{"compound": "trigonal Sr2Al2Te5", "space_group": "P-3m1", "method": "HSE06+D3(BJ)", "remark": "doubtful: it includes the strain energy of another functional's geometry", "formation energy [eV/atom]": -1.0}
{"compound": "LiAlC", "space_group": "P63/mmc", "method": "PBEsol", "formation energy [eV/atom]": 0.1}